First-principles data

compound & space group & system & functional & remark & defect formation enthalpy ΔH$_{f}$ [eV] \\
\hline
YCu3Ga2 & Cmmm & neutral Ga vacancy, 36-atom cell, from the pure elements & HSE & doubtful: it includes the strain energy of another functional's geometry & 1.79 \\